Simulation summary

Within HSE06 hybrid DFT, KPdNp2S4 [Cmcm] is found to have a calculated band gap E_g of 0.00 eV.